Calculations on LiNbO₃ (P4mm) with r²SCAN shifted to the HSE06 gap yield a zero-frequency electronic refractive index of 2.02, a high-frequency relative permittivity of 4.07, a refractive index at 589 nm of 2.07, an optical birefringence (λ → ∞) of 0.015, a Δn(589 nm) of 0.005 and an Abbe's number of 26. In the lab, LiNbO3 (R3c) shows a refractive index of 2.2 (average index), an electronic permittivity of 4.5 (single crystal, at 1060 nm, square of refractive index at 1.06 um) and a size of the birefringence of 0.086 (single crystal, at 633 nm).
With r²SCAN+rVV10 shifted to the HSE06 gap, we obtain for C₉H₃F₅O₂ (P1̄) a zero-frequency electronic refractive index of 1.80, a high-frequency relative permittivity of 3.23, a refractive index at 589 nm of 1.89, an optical birefringence (λ → ∞) of 0.666, a Δn(589 nm) of 0.825 and a direct-transition absorption onset at α = 1 × 10⁴ cm⁻¹ of 3.64 eV.
Calculations on Ti2NiPtSn2 (Pm) with r²SCAN shifted to the HSE06 gap yield a zero-frequency electronic refractive index of 4.43, a high-frequency relative permittivity of 19.6, a refractive index at 589 nm of 5.73, an optical birefringence (λ → ∞) of 0.054, a Δn(589 nm) of 0.506 and a direct-transition absorption onset at α = 1 × 10⁴ cm⁻¹ of 1.31 eV.
Calculations on C₁₆H₁₆N₄OS (P1̄) with r²SCAN+rVV10 shifted to the HSE06 gap yield a zero-frequency electronic refractive index of 1.84, a high-frequency relative permittivity of 3.40, a refractive index at 589 nm of 1.94, an optical birefringence (λ → ∞) of 0.359, a Δn(589 nm) of 0.497 and an Abbe's number of 9.5.
Calculations on Ba₈As₅Cl (I4̄) with r²SCAN+rVV10 shifted to the HSE06 gap yield a zero-frequency electronic refractive index of 2.83, a high-frequency relative permittivity of 8.00, a refractive index at 589 nm of 3.67, an optical birefringence (λ → ∞) of 0.086, a Δn(589 nm) of 0.021 and a direct-transition absorption onset at α = 1 × 10⁴ cm⁻¹ of 1.69 eV.
Calculations on CaZnOSe (Pnma) with r²SCAN shifted to the HSE06 gap yield a zero-frequency electronic refractive index of 2.15, a high-frequency relative permittivity of 4.64, a refractive index at 589 nm of 2.24, an optical birefringence (λ → ∞) of 0.119, a Δn(589 nm) of 0.145 and an Abbe's number of 18.
Calculations on Sr₅Se₄S (I4/mmm) with r²SCAN+rVV10 shifted to the HSE06 gap yield a zero-frequency electronic refractive index of 2.16, a high-frequency relative permittivity of 4.65, a refractive index at 589 nm of 2.26, an optical birefringence (λ → ∞) of 0.001, a Δn(589 nm) of 0.001 and an Abbe's number of 15.
Calculations on Ca₂CoVO₆ (P2₁/m) with r²SCAN+U shifted to the HSE06 gap yield a zero-frequency electronic refractive index of 2.52, a high-frequency relative permittivity of 6.36, a refractive index at 589 nm of 2.78, an optical birefringence (λ → ∞) of 0.129, a Δn(589 nm) of 0.212 and a direct-transition absorption onset at α = 1 × 10⁴ cm⁻¹ of 2.76 eV.
With r²SCAN shifted to the HSE06 gap, we obtain for Gd2SiO4(CO3) (P-1) a zero-frequency electronic refractive index of 1.77, a high-frequency relative permittivity of 3.13, a refractive index at 589 nm of 1.78, an optical birefringence (λ → ∞) of 0.076, a Δn(589 nm) of 0.079 and an Abbe's number of 72.
Calculations on Sr₂Ca₂As₂O (I4/mmm) with r²SCAN+rVV10 shifted to the HSE06 gap yield a zero-frequency electronic refractive index of 2.59, a high-frequency relative permittivity of 6.73, a refractive index at 589 nm of 2.92, an optical birefringence (λ → ∞) of 0.078, a Δn(589 nm) of 0.130 and a direct-transition absorption onset at α = 1 × 10⁴ cm⁻¹ of 1.79 eV.
With r²SCAN shifted to the HSE06 gap, we obtain for Na₂Pb₃HfS₆ (C2/m) a zero-frequency electronic refractive index of 2.79, a high-frequency relative permittivity of 7.80, a refractive index at 589 nm of 3.10, an optical birefringence (λ → ∞) of 0.205, a Δn(589 nm) of 0.319 and a direct-transition absorption onset at α = 1 × 10⁴ cm⁻¹ of 2.66 eV.
With r²SCAN+U shifted to the HSE06 gap, we obtain for CeOCl (P4/nmm) a zero-frequency electronic refractive index of 1.94, a high-frequency relative permittivity of 3.78, a refractive index at 589 nm of 1.97, an optical birefringence (λ → ∞) of 0.034, a Δn(589 nm) of 0.036 and an Abbe's number of 45.
With r²SCAN+rVV10 shifted to the HSE06 gap, we obtain for C₂H₃MnN₉O (P2₁/c) a zero-frequency electronic refractive index of 1.79, a high-frequency relative permittivity of 3.19, a refractive index at 589 nm of 1.82, an optical birefringence (λ → ∞) of 0.313, a Δn(589 nm) of 0.330 and an Abbe's number of 37.
With r²SCAN+U shifted to the HSE06 gap, we obtain for RbTl₂UI₆ (R3) a zero-frequency electronic refractive index of 1.96, a high-frequency relative permittivity of 3.86, a refractive index at 589 nm of 2.05, an optical birefringence (λ → ∞) of 0.017, a Δn(589 nm) of 0.020 and an Abbe's number of 13.
With r²SCAN+U shifted to the HSE06 gap, we obtain for Li₂CoBr₄ (P2/m) a zero-frequency electronic refractive index of 1.87, a high-frequency relative permittivity of 3.51, a refractive index at 589 nm of 1.91, an optical birefringence (λ → ∞) of 0.028, a Δn(589 nm) of 0.031 and an Abbe's number of 30.
Calculations on C₁₂H₁₈N₄ (P2₁/c) with r²SCAN+rVV10 shifted to the HSE06 gap yield a zero-frequency electronic refractive index of 1.75, a high-frequency relative permittivity of 3.05, a refractive index at 589 nm of 1.80, an optical birefringence (λ → ∞) of 0.146, a Δn(589 nm) of 0.175 and an Abbe's number of 18.